Simulation summary

DFT (LDA) predicts that a bilayer of boron phosphide on WSSe (S-W-Se from the bottom) sliding from AbA Bc to AbA Ca stacking (site letters run upward, cations lowercase and anions uppercase, layers constrained to equal in-plane lattice constants) (remark: not checked against measurements; only one of the two stackings is stable, so it can't switch) has an electrostatic potential step change (top − bottom, in vacuum) of 58.9 mV and a 2D switchable OOP polarization (half the absolute change in dipole moment per area) of 0.261 pC/m.